Simulation summary

crystal	symmetry	functional	formation energy [eV/atom]
NaTlCu<sub>12</sub>Al<sub>16</sub>Th<sub>2</sub>O<sub>48</sub>	F23	r²SCAN	-2.24
MnFe<sub>5</sub>Al<sub>2</sub>	P-4m2	r²SCAN	-0.07
Sr<sub>16</sub>MnCr<sub>7</sub>W<sub>8</sub>O<sub>48</sub>	I4/m	r2SCAN+U	-2.78
AgMg<sub>11</sub>Ni<sub>12</sub>O<sub>24</sub>	Cm	r2SCAN+U	-2.00
Bi8As8O23	P1	r2SCAN+rVV10	-1.35
AgMg2GaSe4	Pmn21	HSE06	-1.00
Zr<sub>2</sub>Be<sub>15</sub>Al<sub>2</sub>	R-3m	r²SCAN	-0.20
Pd<sub>3</sub>B<sub>2</sub>	R-3c	r²SCAN	-0.15
CsLiPt8Cd2In13	P-4m2	r2SCAN+rVV10	-0.53
KZr<sub>2</sub>NiIr<sub>3</sub>PdAl<sub>2</sub>SbAs	P3m1	r²SCAN	-0.85
Cd<sub>3</sub>(SH)S<sub>2</sub>Cl	Pm	r2SCAN+rVV10	-0.77
double perovskite barium nickel tungstate	-	r²SCAN	-2.62